First-principles data

Q: What does PBE give for Y2Cu2CdTe5 (R3m)?
A: The theoretical density is 5.84 g/cm^3, the energy above the lowest-energy combination of other phases is 36 meV atom⁻¹ and the cohesive energy of the solid is 3.62 eV per atom.